Simulation summary

BeMnAl2O6 (P-1, triclinic); r2SCAN+U; energy of formation: -2.83 eV/atom
KLi4Br5 (P21, monoclinic); r2SCAN+rVV10; energy of formation: -1.75 eV/atom
BiF5 (P4bm, tetragonal); r2SCAN+D4; net moment: 0.00 μB/atom
Eu2MgCl6 (P-3); r2SCAN+U, with Eu²⁺ and U = 5 eV; position of the lowest empty 4f level by r2SCAN+U: 11.9 eV; position of the highest filled 4f level by r2SCAN+U: 1.5 eV
Ti2Rh6H (Fm-3m, cubic); r²SCAN; net moment: 0.00 μB/atom
Cs2CoPdF6 (P4/mmm, tetragonal); r2SCAN+U; net moment: 0.00 μB/atom
TlFeF4 (C2/c, monoclinic), transition: Néel; r2SCAN+U fit to orders, Monte Carlo; Néel temperature by the fit to orders: 150 K
LaFe2Co2 (I4/mmm, tetragonal); PBE; volume: 16.1 Å³/atom